{"compound": "Hf₂ZrC₃", "space_group": "No. 164", "method": "DFT-r2SCAN", "remark": "metallic, and in good metals electrons carry most of the heat", "electronic thermal conductivity by Wiedemann Franz at 300 K [W/(m K)]": 51, "bulk over shear modulus": 1.29, "longitudinal sound speed [km/s]": 6.80, "transverse sound speed [km/s]": 4.20, "mean sound speed [km/s]": 4.64, "Debye temperature [K]": 592, "minimum lattice thermal conductivity [W/(m K)]": 1.6}
{"compound": "W2NiRu", "space_group": "P4/mmm", "method": "DFT-r2SCAN", "remark": "metallic, and in good metals electrons carry most of the heat", "electronic thermal conductivity by Wiedemann Franz at 300 K [W/(m K)]": 52, "bulk over shear modulus": 2.31, "longitudinal sound speed [km/s]": 5.52, "transverse sound speed [km/s]": 2.89, "mean sound speed [km/s]": 3.23, "Debye temperature [K]": 401, "minimum lattice thermal conductivity [W/(m K)]": 1.1}
{"compound": "MgNiGe", "space_group": "No. 62", "method": "DFT-r2SCAN", "remark": "metallic, and in good metals electrons carry most of the heat", "electronic thermal conductivity by Wiedemann Franz at 300 K [W/(m K)]": 41, "bulk over shear modulus": 2.36, "longitudinal sound speed [km/s]": 5.39, "transverse sound speed [km/s]": 2.81, "mean sound speed [km/s]": 3.14, "Debye temperature [K]": 379, "minimum lattice thermal conductivity [W/(m K)]": 1.0}
{"compound": "Os₂Al₃", "space_group": "No. 139", "method": "DFT-r2SCAN", "remark": "metallic, and in good metals electrons carry most of the heat", "electronic thermal conductivity by Wiedemann Franz at 300 K [W/(m K)]": 55, "bulk over shear modulus": 1.68, "longitudinal sound speed [km/s]": 5.93, "transverse sound speed [km/s]": 3.42, "mean sound speed [km/s]": 3.79, "Debye temperature [K]": 473, "minimum lattice thermal conductivity [W/(m K)]": 1.2}